{"formula": "CHCHCH adsorbed on Co(0001)", "xc": "RPBE//rev-vdW-DF2", "remark": "the same calculation in rev-vdW-DF2 missed its lab check", "formation energy ΔE_f with respect to gaseous CH4 and H2 [eV]": 4.21}
{"formula": "Cl_O in low-density a-InGaZnO4 (4.75 g/cm³)", "case": "mean over sites, Fermi level at the conduction band minimum, against ½Cl2 and ½O2", "xc": "HSE06", "remark": "a learned potential made the glass; not checked against measurements", "E^f (q = +1) [eV]": 1.62}